Pt1 Sn1 Zr2 [C2/m], superlattice, 2/2 stacking by HSE06 (remark: doubtful: it includes the strain energy of another functional's geometry) → E_form -0.86 eV/atom
Ba2 Br2 C1 N1 P1 [Cm] by r2SCAN → onset of the high-absorption region (α ≥ 10/μm) 3.229 eV, power reflection coefficient at 589 nm 13.21 %, refractive index n (λ = 589 nm) 2.142, imaginary part of the refractive index at 589 nm 0.000, refractive index n (λ = 193 nm) 1.890, imaginary part of the refractive index at 193 nm 0.885
Ge1 Mo2 Nb1 Si1 Zr1 [Pm], superlattice, 1/1 stacking by HSE06 → atomic volume 16.3 Å3/atom
Ge2 N1 Zr6 [P-31m] by HSE06 → atomic volume 20.3 Å3/atom